Computed values

CoNiSi2 [Pmn21], -2% biaxial strain in the (100) plane by LDA → DOS within ~0.2 eV of EF 0.326 states/eV per atom
NbSnS₄ [P6̄m2] by PBE → DOS within ~0.2 eV of EF 0.567 states/eV per atom